DFT results

Ni3Fe intermetallic (space group R-3m) ((0001) plane strained biaxially by +2%) was studied in EAM (force field), where its energy difference ΔE with respect to the unstrained lattice equals 9.107 meV per atom and its average in-plane stress (tensile positive) equals 6.200 GPa.
Within PBE, GeIn2O6Sn (space group P-6m2) (P = 16 GPa) is found to have a density of electronic states g(E) within roughly 0.2 eV on either side of the Fermi level of 0.177 states/eV per atom.